Simulation summary

| crystal | space group | case | method | remark | result |
|---|---|---|---|---|---|
| Ti4V3C3N4 | R3m | Ti-site Sn (Sn(Ti)) (site 1 of 4), 8.33% Sn doping | BEEF-vdW | doubtful: the cells may differ in a second way, such as a distortion that only some of them made, so their differences needn't come from the stated change | electronic DOS in a window of about ±0.4 eV centered on the Fermi energy 0.476 states/eV per atom |
| AgCrO3F | C2/m | sheet, 2 layers | LDA | - | effective mass of electrons 3.43 mₑ |